DFT results

Crystal; Space group; Case; Theory; Shortest Ta–Ta distance [Å]
In7TaPd8; Fd-3m, cubic; far configuration; r2SCAN meta-GGA; 5.654
Ti9Ta2Pd16; Cm; close pair; r2SCAN meta-GGA; 2.668
Ga8TaTe7; Pm; middle pair; r2SCAN+D3(BJ); 3.938
Cu2Ru6Ti7Ta; Cm, monoclinic; closely spaced dopants; r2SCAN meta-GGA; 3.022